First-principles data

Crystal, System, Functional, Remark, Electric quadrupole interaction constant C_Q(⁶⁷Zn) [MHz]
InGaZnO4 (amorphous), "Zn atom (bonded to 5 O; 4.00 Å from the defect) at interstitial H (charge -1; as a hydroxyl; nearest metals Zn at 2.6 Å, Zn at 2.7 Å, In at 2.7 Å, Ga at 3.1 Å and Ga at 3.3 Å)", LAK on r2SCAN geometries, "such values missed their lab check; a learned potential made the glass; metals trap two of the electrons, and in HSE06 such forms are almost never as stable as charge +1; includes a lasting rearrangement of the glass", 22.3